Computed values

[LDA] KCrS2 in R-3m, -3.6% biaxial strain in the (0001) plane, other dimensions held: largest local spin magnetic moment μ_spin = 2.835 μ_B [lab value: unstrained KCrS2 (R-3m): ordered moment = 3.04 μB (for Cr, powder neutron diffraction)]
[PBE] PtNiAgCu5 in Pmm2: electronic density of states near the Fermi level (within about 0.2 eV) = 0.487 states/eV per atom
[PBE] ordered Ta0.5Nb0.5N in No. 44: unit-cell parameter a = 2.955 Å, unit-cell edge length b = 5.780 Å, c-axis lattice parameter = 5.117 Å, mass per unit volume = 11.47 g/cm3, average distance from each atom to its closest neighbor = 2.233 Å
[PBEsol] HfSiC2 in No. 186: volume = 13 Å3/atom